CaMgO₈W₂ (I4̄) was studied in HSE06 (remark: doubtful: the cell and its end members may not have kept one structure), where its CaWO₄–MgWO₄ mixing energy (I41/a endmembers as reference) equals 21.99 meV atom⁻¹.
Within SOGGA, a (110)-oriented Ir₄NiW₅ surface (P4/mmm) (film 7.7 angstroms in thickness) (remark: doubtful: it includes the strain energy of another functional's geometry) is found to have a surface energy of 3.86 J/m^2.
In experiments on In3Pt2 (P-3m1), a = 4.53, c = 5.51 Å (D5_13). In₃Pt₂ (P3̄m1) was studied in r²SCAN, where its a equals 4.578 angstrom and its lattice constant c equals 5.545 angstrom.
Within HISS, CoHf₅Ru₄ (P4/mmm) is found to have a calculated bandgap of 0.00 eV.
Experiment gives Ga2O3 (β) an electron affinity of 4 eV (bulk). a (112̄0)-oriented corundum-type gallium oxide surface (film 10.0 angstroms in thickness) was studied in OFR2, where its conduction band minimum below the vacuum level equals 5.32 eV.
AlHO₅Te (C2/c) was studied in r²SCAN, where its a equals 7.571 angstrom, its unit-cell edge length b equals 7.612 angstrom, its lattice constant c equals 7.350 angstrom, its ρ equals 4.249 g/cm^3, its mean nearest-neighbour distance equals 1.611 angstrom and its angle β between the conventional lattice vectors a and c equals 119.6 degrees.
Within r²SCAN, a (112̄0)-oriented Ga₂PdSc₄Zn surface (R3̄m) (film 7.0 angstroms in thickness) is found to have a WF of 3.96 eV.
The (11-20) surface of SrCoAsO6 (P312) (7.3 Å film) was studied in HSE06, where its surface energy equals 0.63 J/m^2.